{"formula": "V2Ru5Ir", "sg": "Amm2", "case": "neutral Ru_V defect (site 2 of 2), supercell size: 32 atoms", "xc": "r2SCAN+SOC", "density of states within about 0.4 eV of the Fermi level [states/eV per atom]": 1.032}
{"formula": "ScHf2Pt2", "sg": "P4/mbm", "case": "neutral Sc vacancy, 30-atom cell", "xc": "GGA-PBEsol", "density of states within about 0.4 eV of the Fermi level [states/eV per atom]": 0.846}
{"formula": "VPdS2", "sg": "P-6m2", "case": "neutral Va_V defect, supercell size: 36 atoms", "xc": "GGA-PBEsol", "density of states within about 0.4 eV of the Fermi level [states/eV per atom]": 0.558}
{"formula": "Y2Ni12P7", "sg": "P-6", "case": "S substituting for P (3-fold site), 1 in 14", "xc": "GAM", "density of states within about 0.4 eV of the Fermi level [states/eV per atom]": 0.569}
{"formula": "Ba3RuN3", "sg": "P63/m", "xc": "r2SCAN+SOC", "density of states within about 0.4 eV of the Fermi level [states/eV per atom]": 0.722}
{"formula": "LaZr7Si4", "sg": "Immm", "case": "close pair", "xc": "mBEEF", "density of states within about 0.4 eV of the Fermi level [states/eV per atom]": 0.729}
{"formula": "ScCu5", "sg": "P6/mmm", "xc": "LDA (VWN)", "density of states within about 0.4 eV of the Fermi level [states/eV per atom]": 0.597}
{"formula": "Nb2FeB2", "sg": "P4/mbm", "case": "Ni_Fe defect, 1/6 substitution", "xc": "HSE", "density of states within about 0.4 eV of the Fermi level [states/eV per atom]": 0.240, "spin polarisation near the Fermi level [%]": -5.85, "net spin moment of the cell [μB]": 11.84, "largest spin moment on one atom [μB]": 2.941}
{"formula": "Ca3Pt8In", "sg": "Cm", "case": "Sc_Ca defect (next to 4 Ca and 12 Pt), 1/9 substitution", "xc": "r2SCAN+SOC", "density of states within about 0.4 eV of the Fermi level [states/eV per atom]": 0.478}
{"formula": "YbRu2Ge2", "sg": "I4/mmm", "case": "Ag_Ru defect, 1/10 substitution", "xc": "r²SCAN", "density of states within about 0.4 eV of the Fermi level [states/eV per atom]": 2.777}
{"formula": "In4Al2N3P3", "sg": "Cm", "xc": "SG4", "density of states within about 0.4 eV of the Fermi level [states/eV per atom]": 0.106}
{"formula": "Nb13Rh3", "sg": "Amm2", "xc": "r2SCAN+D3(BJ)-ATM", "density of states within about 0.4 eV of the Fermi level [states/eV per atom]": 0.788}
{"formula": "Sr4PtAg", "sg": "P4/mmm", "case": "neutral Va_Sr defect, supercell size: 24 atoms", "xc": "GGA-PBEsol", "density of states within about 0.4 eV of the Fermi level [states/eV per atom]": 0.526}
{"formula": "NbCr2Se6", "case": "sheet", "xc": "r²SCAN", "density of states within about 0.4 eV of the Fermi level [states/eV per atom]": 0.310, "spin polarisation near the Fermi level [%]": 36.84, "largest spin moment on one atom [μB]": 2.606}
{"formula": "Co2PtAl4", "sg": "C2/m", "xc": "DFT-LDA", "density of states within about 0.4 eV of the Fermi level [states/eV per atom]": 0.412}
{"formula": "NiAs-type CoSb", "case": "(11-20) surface, 7.6 Å thick", "xc": "DFT-LDA", "density of states within about 0.4 eV of the Fermi level [states/eV per atom]": 1.291}
{"formula": "InFeF3", "sg": "Pm-3m", "case": "Hg_In defect, 1/8 substitution", "xc": "r²SCAN", "remark": "doubtful: the cells may be in different spin or electronic states, so their differences needn't come from the stated change", "density of states within about 0.4 eV of the Fermi level [states/eV per atom]": 0.488}
{"formula": "Au14CuGe", "sg": "Amm2", "xc": "GGA-PBEsol", "density of states within about 0.4 eV of the Fermi level [states/eV per atom]": 0.324}
{"formula": "AlB2-type VB2", "case": "Co_V defect, Co doping level: 25%", "xc": "GGA-PBEsol", "density of states within about 0.4 eV of the Fermi level [states/eV per atom]": 0.466}
{"formula": "Ba6RhSb2", "sg": "P31m", "xc": "HSE12s", "density of states within about 0.4 eV of the Fermi level [states/eV per atom]": 0.739}
{"formula": "IrIn8O8", "sg": "I4/mmm", "xc": "r²SCAN", "density of states within about 0.4 eV of the Fermi level [states/eV per atom]": 0.263, "spin polarisation near the Fermi level [%]": -25.96, "largest spin moment on one atom [μB]": 0.047}
{"formula": "WC-type ZrSe", "case": "neutral O_i defect, supercell size: 54 atoms", "xc": "r²SCAN", "density of states within about 0.4 eV of the Fermi level [states/eV per atom]": 0.151}
{"formula": "CrTiZrN3", "sg": "I4mm", "case": "neutral Cr_Zr defect, supercell size: 30 atoms", "xc": "r²SCAN", "density of states within about 0.4 eV of the Fermi level [states/eV per atom]": 0.361, "spin polarisation near the Fermi level [%]": -2.94, "net spin moment of the cell [μB]": 14.62, "largest spin moment on one atom [μB]": 2.663}
{"formula": "TiGaAl", "sg": "I41/amd", "xc": "r²SCAN", "density of states within about 0.4 eV of the Fermi level [states/eV per atom]": 0.413}
{"formula": "Zr5CuSb3", "sg": "P63/mcm", "xc": "GGA-PBEsol", "density of states within about 0.4 eV of the Fermi level [states/eV per atom]": 0.594}
{"formula": "Hf2RhAl3", "sg": "R-3m", "case": "Ni_Rh defect, 1/4 substitution", "xc": "HSE", "density of states within about 0.4 eV of the Fermi level [states/eV per atom]": 0.520}
{"formula": "ordered Zr0.5Ti0.5Se2", "sg": "P2/m", "xc": "rev-vdW-DF2", "density of states within about 0.4 eV of the Fermi level [states/eV per atom]": 0.292}
{"formula": "Sc4Pt2AgCu", "sg": "R-3m", "xc": "r2SCAN+SOC", "density of states within about 0.4 eV of the Fermi level [states/eV per atom]": 0.608}
{"formula": "Y2Ni4Ga3Si", "sg": "P-4m2", "xc": "r²SCAN", "density of states within about 0.4 eV of the Fermi level [states/eV per atom]": 0.591}
{"formula": "AuCu2Zn", "sg": "Pmmm", "case": "Co_Cu defect, 1/16 substitution", "xc": "r²SCAN", "density of states within about 0.4 eV of the Fermi level [states/eV per atom]": 0.287, "spin polarisation near the Fermi level [%]": -4.43, "net spin moment of the cell [μB]": 1.846, "largest spin moment on one atom [μB]": 1.909}
{"formula": "Ca3Ir2Ge4", "sg": "C2/m", "xc": "HSE", "density of states within about 0.4 eV of the Fermi level [states/eV per atom]": 0.333}
{"formula": "NbFeIr2", "sg": "P4/mmm", "case": "neutral Fe-on-Ir antisite, 32-atom cell", "xc": "TM", "density of states within about 0.4 eV of the Fermi level [states/eV per atom]": 0.748, "spin polarisation near the Fermi level [%]": -19.13, "net spin moment of the cell [μB]": 16.18, "largest spin moment on one atom [μB]": 2.261}